AuRhO2 (P63/mmc) was studied in LDA, where its bulk modulus equals 213 GPa.

Within PET-OMAD-S (machine-learned potential), Cd2Hg2ZnSe5 (Cm) (-1.5% biaxial strain in the (001) plane) is found to have an energy relative to the unstrained cell of 2.247 meV/atom and a mean in-plane stress, positive in tension of -0.891 GPa.